{"formula": "CuPt-type InAlP2", "xc": "r2SCAN", "remark": "without LO-TO splitting", "highest zone-center phonon frequency [cm-1]": 424}
{"formula": "Hg2Zn3S2Se3", "sg": "R3m", "xc": "Stillinger-Weber (force field)", "remark": "without LO-TO splitting", "highest zone-center phonon frequency [cm-1]": 425}
{"formula": "Na2InGaSe4", "sg": "I-42m", "xc": "HSE06", "remark": "without LO-TO splitting", "highest zone-center phonon frequency [cm-1]": 261}
{"formula": "BeZn2STe2", "sg": "P63mc", "case": "+3% biaxial strain in the (11-20) plane", "xc": "HSE06", "remark": "without LO-TO splitting", "highest zone-center phonon frequency [cm-1]": 556}